TiRu (111) on top of AgScSe2 (10-10) / r2SCAN+rVV10 (remark: this method failed a lab check: work of separation) / work of separation per unit area: 2.53 J/m^2